DFT results

r2SCAN meta-GGA gives AuNb (P2$_{1}$/m) a lowest optical phonon frequency at Γ (imaginary shown as negative) of 49.36 cm^-1.
PET-MAD-S 1.6 (machine-learned potential) gives ordered HgS$_{0.5}$Se$_{0.5}$ (P$\bar{4}$m2) (on the lattice of Cd2SSe) a lowest optical phonon frequency at Γ (imaginary shown as negative) of 15.66 cm^-1.
r2SCAN meta-GGA predicts that Au$_{3}$GeBi$_{2}$ (I4/mmm) has a lowest optical phonon frequency at Γ (imaginary shown as negative) of -35.20 cm^-1.
When unstrained ZnSe (F-43m) is measured, the electronic permittivity is 5.7 and the refractive index is 2.4 (mean value). GGA-PBEsol predicts that ZnSe (P3m1) (on the lattice of ZnS) has a lowest optical phonon frequency at Γ (imaginary shown as negative) of 20.87 cm^-1, a mean clamped-ion dielectric constant of 7.160, a static refractive index n(0) averaged over directions of 2.676 and a birefringence n$_{∥}$ − n$_{⊥}$ relative to the optic axis of 0.013.
SevenNet-l3i5 (machine-learned potential) predicts that AlAgNiTi (F$\bar{4}$3m) (at 8 GPa) has a lowest optical phonon frequency at Γ (imaginary shown as negative) of 136.2 cm^-1.
GGA-PBEsol gives TaTlK$_{2}$Se$_{4}$ (I$\bar{4}$2m) a lowest optical phonon frequency at Γ (imaginary shown as negative) of 39.09 cm^-1, a mean clamped-ion dielectric constant of 5.647, a static refractive index n(0) averaged over directions of 2.376 and a birefringence n$_{∥}$ − n$_{⊥}$ relative to the optic axis of 0.424.
BEEF-vdW gives PtHfS$_{2}$Se$_{2}$ (P$\bar{3}$m1) a lowest optical phonon frequency at Γ (imaginary shown as negative) of 12.25 cm^-1.
GFN1-xTB (tight binding) gives ordered Ga$_{0.5}$Al$_{0.5}$As$_{0.75}$Sb$_{0.25}$ (Cmm2) (+3% uniaxial strain along [010]) a lowest optical phonon frequency at Γ (imaginary shown as negative) of 38.57 cm^-1.
MACE-MPA-0 (machine-learned potential) predicts that NbAu5 (Cmmm) (remark: doubtful: it relaxed to a cell whose proportions differ from the given one's by over 8%) has a lowest optical phonon frequency at Γ (imaginary shown as negative) of 52.61 cm^-1.
r2SCAN meta-GGA gives MnCoNiZn (F-43m) a lowest optical phonon frequency at Γ (imaginary shown as negative) of 211.7 cm^-1.
Stillinger-Weber (force field) gives ordered Cd$_{0.5}$Hg$_{0.25}$Zn$_{0.25}$Te (Amm2) a lowest optical phonon frequency at Γ (imaginary shown as negative) of 47.35 cm^-1.
HSE06 hybrid DFT gives PdLa$_{2}$Si$_{3}$ (Pmm2) a lowest optical phonon frequency at Γ (imaginary shown as negative) of 90.51 cm^-1.